At the DFT (PBE) level, the (11-20) surface of Ga$_3$Al$_2$P$_4$As (#160) (t$_{film}$ = 5.9 Å) shows a surface energy of 0.81 J/m².